According to ωB97M-V/SMD//B3LYP-D4, the aqueous cleavage of the Nb-N bond of NbO(OH)2-NHNbO(OH)2 (a cluster model of the oxidised surface of a nitride of Nb) by acid hydrolysis with H3O⁺ (3 further explicit waters, etchant at 1 mol/L, hydrolysis) (remark: this method missed its lab check; no saddle was found, so a constrained structure stands in for it; includes the metal's uptake of water; the metal may hold too few waters; forms with a further bridge, which can be much lower, were left out) has a relative electronic energy of the Nb–N cleavage transition state (separated reactants as zero) of -110.8 kJ mol⁻¹.
At the ωB97M-V/SMD//B3LYP-D4 level, Ge-H oxidation in Ge(SiH3)3-H (SiGe model cluster) by CH3COOOH(aq) (+3 explicit H2O, 1 M etchant, 1-step oxidation) (remark: this method missed its lab check; probably too high, as this functional overestimates saddles with a long O-O bond) shows an electronic energy of the transition state relative to the separated reactants (Ge-O forms, H-O forms, Ge-H breaks and O-O breaks) of 79.7 kJ/mol.
According to ωB97M-V/SMD//B3LYP-D4, the aqueous cleavage of the Ge-H bond of GeH(GeH3)2-H (a cluster model of germanium) by F⁻ (no further explicit waters, etchant at 1 mol/L, direct path with no adduct) (remark: this method missed its lab check; no saddle was found, so a constrained structure stands in for it; with so few waters the separated reactants lie too high, so the etchant seems too reactive) has an electronic energy of the transition state relative to the separated reactants (Ge-F forms and Ge-H breaks) of 99.5 kJ/mol.
According to ωB97M-V/SMD//B3LYP-D4, the GeH(GeH3)(OH)-H + CH3CO3H reaction (Ge–H oxidation in water, Ge cluster model) (+3 explicit H2O, 1 M etchant, 1-step oxidation) (remark: this method missed its lab check; probably too high, as this functional overestimates saddles with a long O-O bond) has an electronic energy of the transition state relative to the separated reactants (Ge-O forms, H-O forms, Ge-H breaks, O-O breaks and 2 H transfers) of 77.0 kJ/mol.